{"compound": "Ruddlesden-Popper Ba2SnO4", "space_group": "I4/mmm", "system": "+1.5% shear strain between [001] and [100]", "method": "r²SCAN", "energy relative to the unstrained cell [meV/atom]": 0.502, "shear stress [GPa]": 0.652}
{"compound": "Ge2S3", "space_group": "R-3", "system": "+2% uniaxial strain along [0001], other dimensions held", "method": "r2SCAN+rVV10", "energy relative to the unstrained cell [meV/atom]": 0.453, "uniaxial stress, positive in tension [GPa]": 0.316}
{"compound": "MgPbSn2Te4", "space_group": "P2/m", "system": "+4.5% biaxial strain in the (001) plane", "method": "PBEsol", "energy relative to the unstrained cell [meV/atom]": 21.72, "mean in-plane stress, positive in tension [GPa]": 2.473}
{"compound": "BSe", "space_group": "R-3m", "system": "+0.8% biaxial strain in the (0001) plane", "method": "PET-MAD-S 1.6+D3(BJ) (machine-learned potential)", "energy relative to the unstrained cell [meV/atom]": 1.553, "mean in-plane stress, positive in tension [GPa]": 2.016}
{"compound": "CdCN2", "space_group": "R-3m", "system": "+0.5% biaxial strain in the (0001) plane", "method": "r²SCAN", "energy relative to the unstrained cell [meV/atom]": 0.281, "mean in-plane stress, positive in tension [GPa]": 0.671}
{"compound": "SnB2TiO6", "space_group": "R-3", "system": "+1.6% biaxial strain in the (11-20) plane", "method": "PBEsol", "energy relative to the unstrained cell [meV/atom]": 3.774, "mean in-plane stress, positive in tension [GPa]": 3.354}
{"compound": "Fe2Si", "space_group": "P-3m1", "system": "+1% biaxial strain in the (0001) plane", "method": "SevenNet-l3i5 (machine-learned potential)", "energy relative to the unstrained cell [meV/atom]": 3.183, "mean in-plane stress, positive in tension [GPa]": 4.714}
{"compound": "B4P3Sb", "space_group": "P3m1", "system": "+1% uniaxial strain along [1-100], other dimensions held", "method": "PET-OMat-S (machine-learned potential)", "energy relative to the unstrained cell [meV/atom]": 1.180, "uniaxial stress, positive in tension [GPa]": 2.859}
{"compound": "GaN", "system": "+1% biaxial strain in the (10-10) plane", "method": "PBEsol", "energy relative to the unstrained cell [meV/atom]": 2.306, "mean in-plane stress, positive in tension [GPa]": 3.767}
{"compound": "Cd2SnPbGe2P2As2", "space_group": "P1", "system": "-0.8% biaxial strain in the (100) plane", "method": "HSE06", "energy relative to the unstrained cell [meV/atom]": 0.997, "mean in-plane stress, positive in tension [GPa]": -0.839}
{"compound": "Sr2MgSb2", "space_group": "Cmc21", "system": "-2.4% uniaxial strain along [001], other dimensions held", "method": "AM05", "energy relative to the unstrained cell [meV/atom]": 2.151, "uniaxial stress, positive in tension [GPa]": -0.803}
{"compound": "Mg3Zn2Se2Te3", "space_group": "R3m", "system": "+3% biaxial strain in the (10-10) plane, other dimensions held", "method": "r²SCAN", "energy relative to the unstrained cell [meV/atom]": 16.34, "mean in-plane stress, positive in tension [GPa]": 2.832}
{"compound": "AlBN2", "space_group": "P-4m2", "system": "-4.5% uniaxial strain along [100]", "method": "SCAN+rVV10", "energy relative to the unstrained cell [meV/atom]": 31.64, "uniaxial stress, positive in tension [GPa]": -29.12}
{"compound": "SrHOI", "space_group": "P63mc", "system": "-3% biaxial strain in the (0001) plane, other dimensions held", "method": "PBEsol", "energy relative to the unstrained cell [meV/atom]": 11.70, "mean in-plane stress, positive in tension [GPa]": -3.058}
{"compound": "CsRbPb2STe2", "space_group": "Cm", "system": "+1.8% shear strain between [001] and [010]", "method": "r²SCAN", "energy relative to the unstrained cell [meV/atom]": 0.301, "shear stress [GPa]": 0.123}
{"compound": "CaSc2ZrO6", "space_group": "R3", "system": "+2.4% shear strain between [11-20] and [0001]", "method": "r²SCAN", "energy relative to the unstrained cell [meV/atom]": 1.678, "shear stress [GPa]": 1.791}